1. Ag₂ZnSiO₄ (Pc), ion: Ag, by: vacancy, directions: 1: HSE06 (on a learned potential's structures, which DFT didn't relax again where its forces were small, with any size correction from that potential's own relaxations, and in HSE06's lattice) migration barrier for Ag by vacancies along the easiest path, by HSE06 0.28 eV